Simulation summary

Q: What does DFT-r2SCAN give for potassium diffusion via vacancies in orthorhombic IrSi in Pnma, #62 (Si sublattice, paired with V_Si, lattice parameters b < a < c)?
A: The Bader atomic charge of potassium in the transition-state configuration is 0.61 e, the μ(K) at the transition state is 0 μ_B, the relaxation volume at the saddle point is 11.5 Å3, the d<sub>min</sub>(K-Ir) at the TS is 2.55 angstrom and the d<sub>min</sub>(K-Si) at the TS is 2.82 angstrom.